First-principles data

| compound | space group | case | theory | remark | result |
|---|---|---|---|---|---|
| RbKZn2P2 | P-3m1 | (11-20) surface, 10.1 Å film | SCAN+rVV10 | - | calculated direct band gap 1.528 eV |
| Ti3CN2 | P4/nmm | neutral Ti-site vacancy (next to 6 N), 48-atom cell | DFT (r2SCAN) | - | DOS within ~0.4 eV of EF 0.299 states/eV per atom |
| Fe2Co2Ge | - | (0001) film, about 12 Å thick (on the ordered crystal's own axes) | DFT (PBEsol) | - | magnetization M 1.51 μ_B/atom |
| Mg3La4Ag | P4/mmm | neutral La-site vacancy (14-fold site), 32-atom cell, from the pure elements | DFT (LDA) | doubtful: it includes the strain energy of another functional's geometry | formation energy 1.30 eV |